Computed values

amorphous Ga-Zn oxide (Ga:Zn = 1:2), O atom (bonded to 2 Ga and 1 Zn at 1.87 to 1.90 Å), defect-free, quenched sample 5; LAK on r2SCAN geometries (remark: such values missed their lab check; a learned potential made the glass); electric quadrupole coupling constant C_Q of the O-17 nucleus 4.31 MHz
amorphous In-Ga-Zn oxide (In:Ga:Zn = 4:2:3), Ga atom (bonded to 5 O; 3.54 Å from the defect) at an O vacancy holding one H (charge -1; as H on metal; the missing O was bonded to 1 In, 1 Ga and 1 Zn; nearest metals Ga at 1.8 Å, Zn at 2.5 Å, In at 2.6 Å, Zn at 3.0 Å and In at 3.5 Å); r2SCAN meta-GGA (remark: not checked against measurements; a learned potential made the glass; it may ionize in a larger cell; metals trap two of the electrons, and in HSE06 such forms are almost never as stable as charge +1; without the cell's charged background, about 0.2 eV higher per unit of positive charge; with the core hole its sign may differ); Ga 1s binding energy shift in the initial-state approximation, relative to the Ga mean in the pristine film 0.18 eV; initial-state gallium 1s core-electron binding energy minus that of the same atom without the defect -0.09 eV